DFT results

* amorphous In-Zn oxide (In:Zn = 2:1), O atom (bonded to 3 In and 2 Zn; 3.88 Å from the defect) at interstitial H (charge -1; as a hydroxyl; nearest metals In at 2.5 Å, In at 2.8 Å, In at 2.8 Å, In at 3.1 Å and In at 3.4 Å): LAK on r2SCAN geometries (remark: such values missed their lab check; a learned potential made the glass; metals trap two of the electrons, and in HSE06 such forms are almost never as stable as charge +1; includes a lasting rearrangement of the glass) ¹⁷O quadrupole coupling C_Q (eQV_zz/h) -0.68 MHz
* GaN (P63mc) with Be on 2.78% of the Ga sites (1.2×10²¹ cm⁻³), periodic array of neutral dopants, at the undoped r2SCAN lattice, no spin-orbit coupling: HSE06 on r2SCAN geometries (remark: this method missed its lab check) blue shift of the absorption edge 0.236 eV, hole conductivity effective mass 1.28 m_0, unscreened plasma frequency 1.15 eV
* isolated Mo adatom on Co(0001) with 25% Mg in the top layer: RPBE (remark: not checked against measurements; the adatom is metastable, as it's lower once it enters or rearranges the surface; a lower route may have been missed; the added element's arrangement is assumed) activation energy for adatom exchange with a surface atom 1.340 eV
* subsurface interstitial F under the Ir(111) surface, the most weakly bound atom of an adsorbed layer of 5.2 F atoms/nm² (3 per cell), with the others left on the surface, most stable site 2.15 to 4.3 Å deep: r2SCAN+rVV10 on rescaled rev-vdW-DF2 geometries (remark: the same calculation in rev-vdW-DF2 missed its lab check on pure metals; metastable, as a structure with a displaced host atom lies over 1 eV lower; reference state: metastable, as a structure with another adatom moved lies lower) energy relative to the adsorbed state F* 6.55 eV
* gas-phase oxidative addition RhCp(CO) + CH4 → RhH(CH3)Cp(CO): PBE0-D3(BJ)//ωB97X-D3(BJ) (remark: the same calculation in ωB97M-V missed its lab check on activation energies) relative enthalpy ΔH of the singlet TS in step 2 of 2 at 298 K (separated reactants as zero) -34.1 kJ mol⁻¹
* Al at the Cu(111)/3C-SiC(111) coincidence interface with Si-terminated SiC, solute at an Cu site, 1.0 Å from the interface plane, 0.72 nm² of interface per solute atom, matching 13:9 surface unit cells, rotated 13.9°, SiC at -1.4% and -1.4% strain: r²SCAN (remark: not checked against measurements; an idealized interface, with no sites tried inside the SiC) segregation energy ΔE_seg from a bulk Cu substitutional site (negative if bound) 0.16 eV
* Cu lattice-matched in-plane to an Ir(100) substrate: r2SCAN+rVV10 biaxial coherency strain relative to the film's own unstrained face-centered cubic (100) plane (positive in tension) 7.7 %, biaxial misfit strain relative to bcc (100) at equal atomic volume (tensile positive) -4.1 %
* a-SiO2 (4.1 OH/nm²), full inhibitor layer of tris(dimethylamino)(methyl)silane (bound by SiMe(NMe2)3 + H* → SiC5H15N2* + C2H7N), 1.45 nm² supercell, coverage of 1.4 molecules/nm²: r2SCAN+rVV10 (remark: one patch of a glass that a learned potential made; the slab has a lower form) average Si-O bond length to the surface 1.65 Å, mean charge of a molecule's largest adsorbed fragment from Bader analysis 0.91 e, change in the surface-normal dipole moment per cell compared with the uninhibited surface, positive if its positive end is on the vacuum side 0.57 e Å
* clean Cu(110), reaction SiMe3(NMe2) → C5H14NSi* + H* (by C-H scission; SiMe3(NMe2) = (dimethylamino)trimethylsilane), slab cell with a surface area of 1.08 nm²: RPBE//r2SCAN+rVV10 (remark: not checked against measurements) energy of the adsorbed products relative to the separated reactants, with surface annealing 0.93 eV
* Al0.67Sc0.33N (wurtzite), Lu content 8.33% of cation sites, zero pressure, one Al28Sc16Lu4N48 SQS, single-domain state: GGA-PBEsol (remark: not checked against measurements) C11 273 GPa, C12 148 GPa, C13 133 GPa, C33 166 GPa, C44 96 GPa
* a-HfO2 surface, no adsorbates, etch step SOCl2(g) → Cl (on 1 Hf) + SOCl (on 1 Hf and 1 O) (SOCl2 breaking its S-Cl bond), A = 1.19 nm² per surface cell: r2SCAN+rVV10 (remark: one patch of a glass that a learned potential made) ΔZPE of activation from the adsorbed state -0.01 eV, ZPE correction to the transition-state energy (vs. separated reactants) 0.01 eV, zero-point energy contribution to the adsorption energy prior to reaction 0.02 eV, ZPVE correction to ΔE_rxn (product relative to separated reactants) 0.04 eV
* amorphous InZnO_x (In/Zn = 1/5), O atom (bonded to 4 Zn at 1.93 to 2.00 Å) (the higher in coupling of 2 such), non-defective cell, melt-quench realization 1: LAK on r2SCAN geometries (remark: such values missed their lab check; a learned potential made the glass; the sign means little, as η is near 1) ¹⁷O quadrupole coupling C_Q (eQV_zz/h) 1.55 MHz